Calculated properties

[PET-OMAD-S+D3(BJ) (machine-learned potential)] WMoS2Se2 (space group Pm), sheet, 1 layer: E_form = -0.69 eV atom⁻¹
[PET-OMat-S (machine-learned potential)] orthorhombic Ta2HfC3 (space group Immm, No. 71): E_form = -0.79 eV atom⁻¹
[PBE] rhombohedral BiNbLi2O6 (space group R-3, No. 148): E_form = -1.89 eV atom⁻¹
[PBE] Sc2TaNbO8 (space group Immm) (remark: doubtful: it includes the strain energy of another functional's geometry): E_form = -3.05 eV atom⁻¹
[revPBE] α-rhodium(III) oxide (remark: doubtful: it includes the strain energy of another functional's geometry): E_form = -0.45 eV atom⁻¹ [observed: Rh2O3 (phase not stated): formation enthalpy = -382.39 kJ/mol (298 K)]
[PBEsol] tetragonal NbGeSb (space group P4/nmm, No. 129): E_form = -0.41 eV atom⁻¹
[SevenNet-l3i5+D3(BJ) (machine-learned potential)] trigonal Zn2PBr (space group P3m1, No. 156): E_form = -0.42 eV atom⁻¹
[PET-OMAD-S (machine-learned potential)] WSn2 (space group P6222): E_form = 0.41 eV atom⁻¹
[r²SCAN] monoclinic BiSb3Se3Te3 (space group Cm, No. 8) (remark: doubtful: it includes the strain energy of another functional's geometry): E_form = -0.20 eV atom⁻¹
[r²SCAN] trigonal lithium indium telluride (LiInTe2) (space group P3m1, No. 156) (remark: doubtful: it includes the strain energy of another functional's geometry): E_form = -0.71 eV atom⁻¹
[PBE] monoclinic PbGe3SSe3 (space group Pm, No. 6) (remark: doubtful: it includes the strain energy of another functional's geometry): E_form = -0.29 eV atom⁻¹
[PBE] As4SO2Se3, isolated sheet: E_form = -0.30 eV atom⁻¹